We ran PBE on CoCu2 (I4/mmm) and found that its net magnetization is 0.52 μB/atom.
When a Hg atom occupying a Lu lattice site in LuAl3O6 (R3, #146) (on 1 of 4 sublattice sites) is calculated with PBE+D3(BJ), the total spin magnetic moment of the cell is 1 Bohr magnetons and the maximum atom-resolved spin moment is 0.136 Bohr magnetons.
We ran PBE on the (110) facet of zincblende ZnS (F-43m, #216) (slab thickness = 17.1 Å) (remark: doubtful: it includes the strain energy of another functional's geometry) and found that its surface formation energy is 0.41 J/m².
We ran PBEsol on the (0001) surface of LiAg2 (P-3m1) (13.7 Å film) and found that its D(E) averaged from about 0.2 eV below to about 0.2 eV above E_F is 0.282 states/eV per atom.
When the (11-20) facet of SnSeTe (P3m1, #156) (slab thickness = 4.1 Å) is calculated with r2SCAN (remark: doubtful: it includes the strain energy of another functional's geometry), the surface formation energy is 0.35 J/m².
When a Sb atom occupying a Bi lattice site in Rb2Sc2Bi2S (I4/mmm, #139) (on 1 of 10 sublattice sites) is calculated with PBE, the substitutional energy is -0.28 eV.
When In2GaSb3 (P3m1, #156) is calculated with PBE+D3(BJ) (remark: doubtful), the D(E) averaged from about 0.4 eV below to about 0.4 eV above E_F is 0.052 states/eV per atom.
We ran PBEsol on a sheet of InGaS2 and found that its ionisation energy is 6.36 eV.
We ran PBE on AuCuSn8 (C222, #21) and found that its average volume per atom is 25.5 Å³/atom.
When HfZrO4 (P21/m) is calculated with PBE, the average volume per atom is 11.4 Å³/atom.
When the (001) facet of CoRu (Cmcm, #63) (slab thickness = 7.8 Å) is calculated with PBEsol, the vacuum work function is 5.15 eV.
We ran PBE on CrMoN2 (P3m1, #156) (remark: doubtful: it includes the strain energy of another functional's geometry) and found that its ΔE_f is -0.39 eV atom⁻¹.
When Li5Mg (P-62m, #189) is calculated with PBE, the average volume per atom is 20.2 Å³/atom.
We ran LDA on the (10-10) surface of MnSe (P63/mmc) (13.1 Å film) (remark: not the ground state; doubtful: it includes the strain energy of another functional's geometry) and found that its surface formation energy is 0.83 J/m².
When VCrAs2 (Pmc21, #26) is calculated with PET-OMat-S (machine-learned potential), the ΔE_f is -0.32 eV atom⁻¹.
We ran LDA on a neutral vacant Si site in willemite-II Si3N4 (I-43d, #220) (supercell of 28 atoms) and found that its total spin magnetic moment of the cell is 4 Bohr magnetons and its maximum atom-resolved spin moment is 0.550 Bohr magnetons.